First-principles data

## HfP2O6F2 (space group P-3m1)
HSE06+D3 results
conduction-band effective mass: 0.93 m_0